DFT results

ordered Cd₀.₃₇₅Zn₀.₆₂₅Te [Cm], substitutional antimony impurity at the tellurium site (Sb_Te) (site 6 of 8), sublattice concentration 1/24 by HSE => theoretical HOMO-LUMO energy gap ΔE_HL 0.000 eV
Al₂AuCu₃ [C2/c], neutral aluminum-on-copper antisite (Al_Cu) (next to 6 Al, 2 Au and 4 Cu), relative to the pure elements, supercell of 48 atoms by r²SCAN => defect formation energy 0.4 eV